compound	space group	system	method	remark	result
Hf/1T-HfSe2 monolayer with one upper-face Se monovacancy (one Hf atom, no substrate)	-	-	rev-vdW-DF2 on r²SCAN+rVV10 geometries	the same calculation in r2SCAN+rVV10 missed its lab check; a site away from the opening is lower	depth of the deepest binding site below the free-atom energy (positive if bound) 4.80 eV; lowest-energy-site energy with respect to an adatom on the pristine monolayer -0.12 eV
Rh (metallic rhodium)	Fm-3m	substitutional Ti-Ti pair on Rh sites, 108-site supercell, pair separation 4.67 Å, lattice-site separation 4.66 Å, 2 common host neighbors	PBEsol on rescaled r²SCAN geometries	the same calculation in r2SCAN missed its lab check on indium's pairs in Cu and Ag; the interaction reaches far, so further shells and periodic images may matter	pair binding energy (positive when binding is favorable) -0.078 eV
Cu	Fm-3m	Zn-Cl pair (Zn on Cu's site and Cl on Cu's site), 108-site supercell, 3.60 Å apart, on lattice sites 3.57 Å apart, sharing 4 host neighbours	PBEsol on rescaled r²SCAN geometries	the same calculation in r2SCAN missed its lab check on indium's pairs in Cu and Ag	pair binding energy (positive when binding is favorable) 0.002 eV
one Si atom on a free-standing hexagonal BN monolayer with one N atom and its three nearest neighbours removed and each of the 6 pore-edge atoms saturated by one H	-	-	RPBE-D3(0) on r²SCAN+rVV10 geometries	barely checked against measurements	E(host) + E(free atom) − E(host + atom) at the lowest-energy site 0.81 eV; change in adsorption energy from the pristine sheet to the deepest site, negative if more strongly bound -0.16 eV
single S atom on free-standing 1L h-BN with a four-atom vacancy of one B plus its three first neighbours	-	-	RPBE-D3(0) on r²SCAN+rVV10 geometries	barely checked against measurements	E(host) + E(free atom) − E(host + atom) at the lowest-energy site 5.01 eV; change in adsorption energy from the pristine sheet to the deepest site, negative if more strongly bound -4.29 eV
Mo (molybdenum)	Im-3m	Cu_Mo–S_Mo defect pair, supercell with 108 lattice sites	r²SCAN	this method missed its lab check on indium's pairs in Cu and Ag	E_bind for the most energetically favourable geometry found (positive if bound) 0.275 eV
single Hf atom on free-standing monolayer 1H-MoTe2 with a single Mo vacancy	-	-	RPBE on r²SCAN+rVV10 geometries	the same calculation in r2SCAN+rVV10 missed its lab check	depth of the deepest binding site below the free-atom energy (positive if bound) 10.07 eV; lowest-energy-site energy with respect to an adatom on the pristine monolayer -8.77 eV
Ru (ruthenium metal)	P63/mmc	Mn_Ru + O_i defect complex, 96-site supercell, pair separation 3.22 Å, 2 common host neighbors, O coordinated by 4 Ru	r²SCAN	not checked against measurements; the functionals find different magnetic states	pair binding energy (positive when binding is favorable) -0.006 eV